DFT-r2SCAN gives an interstitial N2 molecule in a-GaZnO with Ga:Zn = 1:2 (remark: a learned potential made the glass; not checked against measurements; a lower hop is often missed; one hop doesn't show how mobile it is) a σ(min. single-hop Ea) over void-adjacent sites (N2 migration, q = 0) of 0.42 eV.
DFT-HSE06 gives an interstitial O2 molecule in amorphous In-Ga-Zn oxide (In:Ga:Zn = 1:1:2) (remark: a learned potential made the glass; not checked against measurements; it may sooner change its charge at most sites; a lower hop is often missed; one hop doesn't show how mobile it is; the sites that gave a value needn't be typical) a σ(min. single-hop Ea) over void-adjacent sites (O2 migration, q = 0) of 0.47 eV.
DD-PBE0 gives an interstitial N2 molecule in a-InGaZnO of composition In:Ga:Zn = 3:1:1 (remark: a learned potential made the glass; not checked against measurements; a lower hop is often missed; one hop doesn't show how mobile it is) a σ(min. single-hop Ea) over void-adjacent sites (N2 migration, q = 0) of 0.74 eV.